First-principles data

Q: What does r2SCAN+rVV10 give for Pt single atom + V_S(top) in free-standing GaS monolayer (at its most stable site)?
A: The Hirshfeld magnetic moment of Pt is 0.00 μ_B and the total magnetic moment is 0 μ_B.

Task: estimate the r2SCAN+rVV10 result for single Pt atom on suspended graphene with one C vacancy and N substituted at all 3 rim sites (at its landing site) (remark: the spin state depends on the k-mesh).
Answer: Hirshfeld magnetic moment of Pt 2.11 μ_B and total magnetic moment 3 μ_B

Task: estimate the r2SCAN+rVV10 result for one Pt atom on free-standing monolayer GaSe with one Se vacancy in the upper face (at its deepest site).
Answer: Hirshfeld magnetic moment of Pt 0.00 μ_B and total magnetic moment 0 μ_B